Simulation summary

According to DFT-PBE, Mg2Ge3O8 (P63mc) has a CBM effective mass of 0.31 m_e.
According to DFT (LDA), a 2D sheet of InGa5Te6 (biaxial strain ε∥ = -1.2%) has a CBM effective mass of 0.38 m_e.
According to DFT-PBE, Mg4CdTe5 (R3m) has a CBM effective mass of 0.15 m_e.
At the DFT-r2SCAN level, MgCo2O4 (Pmmn) shows a CBM effective mass of 1.14 m_e.
At the DFT-PBEsol level, MgZn2O3 (Cmc21) (-3% biaxial strain in the (001) plane) (remark: doubtful: the differences between the cells may be largely numerical noise or rounding) shows a CBM effective mass of 0.24 m_e.
According to r2SCAN+D3(BJ), Mo2SSe2Te (Cm) (+1.2% uniaxial strain along [001]) has a CBM effective mass of 0.61 m_e.
At the LDA (VWN) level, HfZrS4 (P-3m1) (uniaxial strain ∥ [1-100]: -4.5%) (remark: doubtful: the gap is so narrow that the bands may be inverted) shows a CBM effective mass of 0.40 m_e.
At the DFT-PBEsol level, CsTlAs2F12 (P-1) (-3.6% biaxial strain parallel to (001)) shows a CBM effective mass of 1.08 m_e.
At the DFT-PBEsol level, CdZnGe2O6 (R3) shows a CBM effective mass of 0.19 m_e.
According to mBJ, K3Sb2Cl9 (P321) (+3% biaxial strain parallel to (0001)) has a CBM effective mass of 1.08 m_e.
At the DFT-PBEsol level, MgZnSSe (P3m1) (+1.5% biaxial strain parallel to (0001)) shows a CBM effective mass of 0.16 m_e.
According to PBE+D4, alpha-quartz SiO2 (P3121) has a CBM effective mass of 0.50 m_e. Experiment gives SiO2 (amorphous) an electron mass of 0.5 m_e (film, tunnelling effective mass, thermally grown thin oxide, Fowler-Nordheim tunnelling).
At the GLLB-SC level, GaBP2 (P3m1) (+1.6% biaxial strain in the (0001) plane) shows a CBM effective mass of 0.33 m_e.
At the DFT-r2SCAN level, In3GaP4 (Pmm2) (-1.5% biaxial strain in the (001) plane) shows a CBM effective mass of 0.10 m_e.
According to GLLB-SC, MgZnHf2O6 (R3) has a CBM effective mass of 0.48 m_e.
According to DFT-PBEsol, Mg2Zn3O5 (R3m) has a CBM effective mass of 0.22 m_e.
At the DFT-PBE level, In2GaAlP4 (R3m) (under uniaxial strain of +2.4% in the [11-20] direction, other dimensions fixed) shows a CBM effective mass of 0.09 m_e.
According to DFT-PBEsol, paraelectric LiTaO3 (remark: doubtful) has a CBM effective mass of 0.61 m_e.
At the r2SCAN+D3(BJ) level, MgCd2SnO4 (Amm2) (+1% uniaxial strain along [010]) shows a CBM effective mass of 0.39 m_e.
According to DFT-r2SCAN, HfZrTi2O8 (C222) (+2% biaxial strain parallel to (100)) (remark: doubtful) has a CBM effective mass of 0.88 m_e.
At the DFT-PBE level, HfZrO4 (C2/m) (-0.5% biaxial strain parallel to (010)) shows a CBM effective mass of 0.87 m_e.
According to DFT-PBE, TiWO5 (I4mm) (remark: doubtful) has a CBM effective mass of 0.38 m_e.
At the DFT-PBEsol level, Cd3ZnSe4 (Pm) (uniaxial strain ∥ [100]: +0.8%) shows a CBM effective mass of 0.06 m_e.
At the GFN1-xTB (tight binding) level, C3Si2 (R3m) (+1% biaxial strain parallel to (0001)) shows a CBM effective mass of 0.62 m_e.